Simulation summary

Within DFT-r2SCAN, Mg$_4$Zn [I4/m] is found to have a formation energy of 0.01 eV per atom.

Within r2SCAN+rVV10, LaSe$_2$F [Pm] is found to have a number of electrons in occupied 2p states per F atom of 5.4 and a fluorine 2p band centre (filled states only, valence band top at zero) of -5.96 eV.

Within DFT-r2SCAN, Sc$_3$Fe$_2$Si$_4$ [C2/m] is found to have a magnetization M of 0.00 μB/atom.

Within DFT-HSE06, K2TlRuBr6 [P-1] is found to have a computed minimum direct band gap of 1.98 eV.

Within DFT-r2SCAN, Bi16O25 [I-42m] is found to have a formation energy of -1.22 eV per atom.

Within DFT-r2SCAN, Ti$_2$W [P$\bar{3}$m1] is found to have a formation energy of 0.01 eV per atom.

Within r2SCAN+rVV10, C$_8$H$_{14}$O$_8$ [P$\bar{1}$] is found to have a mean Bader effective charge Q$_B$ of C of 0.80 e, a mean Bader effective charge Q$_B$ of H of 0.24 e and a mean Bader effective charge Q$_B$ of O of -1.22 e.

NaLiPr$_2$Te$_4$ [P2/m] was studied in r2SCAN+rVV10 shifted to the HSE06 gap (remark: 4f levels left out), where its computed excess of the optical onset over the energy gap equals 0.98 eV, its energy at which direct absorption first reaches 10 per micrometre equals 2.60 eV, its direct absorption coefficient at 589 nm equals 0.00 per μm and its ideal solar conversion efficiency of a 0.5 micron thick PV cell without phonon-assisted absorption equals 6.9 %.

YPt8P2 [C2/m] was studied in DFT-r2SCAN, where its optical dielectric constant (real part, 633 nm) equals -2.9 and its ε$_2$ at 633 nm equals 22.

La$_4$MgPd$_{15}$ [P4/mmm] was studied in DFT-r2SCAN, where its shortest Mg–Pd bond length equals 2.77 Å, its NN Pd–Pd separation equals 2.77 Å and its shortest La–Pd bond length equals 2.94 Å.

Sc$_2$Pd$_5$Zn [Pbam] was studied in DFT-r2SCAN, where its ħω_p (intraband, unscreened) equals 2.02 eV, its minimum unscreened ħω_p over polarizations equals 1.85 eV, its energy of the lowest-lying plasmon equals 9.91 eV, its solar-weighted absorptance of an optically thick sample equals 43 %, its luminous transmittance of a 10 nm thick film equals 13 % and its width of the hyperbolic region equals 0.00 eV.

OsC$_6$N$_4$H$_8$Cl$_4$ [P$\bar{1}$] was studied in r2SCAN+rVV10, where its electron effective mass for density of states calculations equals 7.0 m0, its conduction band effective density of states N$_c$ at 300 K equals 4.6e+20 per cm³, its splitting between the lowest CB and the next like-spin CB equals 0.10 eV, its hole effective mass equals 31 m0, its hole DOS mass m$_{dh}$ equals 13 m0 and its effective DOS N$_v$ (T = 300 K) equals 1.2e+21 per cm³.